Computed values

| Formula | System | Method | Remark | Mean reaction energy between zero coverage and this coverage [eV] |
|---|---|---|---|---|
| initially bare AlN(10-10), after adsorbing 2.2 H per nm² | reaction 1/2 H2(g) → H(surface), 0.93 nm² cell | RPBE//r2SCAN+rVV10 | not checked against measurements | -0.69 |